First-principles data

crystal & space group & case & theory & remark & result \\
\hline
rock-salt MgO & - & Cu incorporated on the Mg sublattice, total magnetic moment 1 μB for q = 0 and 0 μB for q = -1 & hybrid DFT (HSE06) & from an extrapolated curve; such barriers missed their lab check, and real ones can be far lower & classical barrier for hole capture at charge state -1 (configuration-coordinate diagram) 1.16 eV \\
rearranged form of bare monoclinic HfO2(001), then modified (added HCl: 0.9 per nm²) & - & recoil ejection of Hf from the surface, kick along the outward normal to the Hf atom, which has 5 Hf-O and 1 Hf-Cl bonds to the surface and lies 1.97 Å below the highest atom, 1.06 nm² cell at 0 K, one trajectory after a recoil of 17.58 eV & r2SCAN molecular dynamics & may be off, as the trajectory didn't conserve energy well & potential energy change at 11.8 fs 1.56 eV; potential energy change at 25.3 fs 3.61 eV; potential energy change at 38.8 fs 5.08 eV; potential energy change at 53.8 fs 6.53 eV; potential energy change at 68.8 fs 7.93 eV; potential energy change at 88.3 fs 10.06 eV \\
wurtzite AlN & P63mc & Mg on Al's site next to Zn on Al's site, charge 0, spin 1, about Cs symmetry, nucleus: N with 3 Al at 1.86 to 1.89 Å and 1 Zn at 1.93 Å, 3.18 Å from the atom with the most spin, mean of 2 alike & hybrid DFT (HSE06) & - & nitrogen-14 hyperfine interaction tensor eigenvalue closest to zero 0.82 MHz; intermediate-magnitude principal value of the ¹⁴N hyperfine tensor -1.38 MHz; ¹⁴N HFC tensor principal value of greatest magnitude 7.46 MHz; core-polarization contribution to the ¹⁴N isotropic hyperfine coupling constant -3.59 MHz \\
Si vacancy with added 3 H near the interface of SiO2 on 4H-SiC(11-20) & - & distance 2.3 Å from interface 1 into 4H-SiC & hybrid DFT (HSE06) & one site in one model; not checked against measurements & binding energy (positive if bound) relative to 3 separate atoms of interstitial H 6.8 Å into the 4H-SiC (Fermi level at the CBM of 4H-SiC) 8.13 eV \\